DFT results

HSE06 on r2SCAN geometries run on amorphous InGaZnO4 of low density (5.24 g/cm³), O atom (bonded to 2 In and 2 Zn; 2.68 Å from the defect) at an O vacancy holding one H (charge -1; as H on metal; the missing O was bonded to 1 In, 1 Ga and 1 Zn; nearest metals Ga at 1.8 Å, Zn at 2.1 Å, In at 2.3 Å, Zn at 2.9 Å and Zn at 3.2 Å) (remark: such values missed their lab check; a learned potential made the glass; it may ionize in a larger cell; metals trap two of the electrons, and in HSE06 such forms are almost never as stable as charge +1) finished: C_Q(¹⁷O) = 2.50 MHz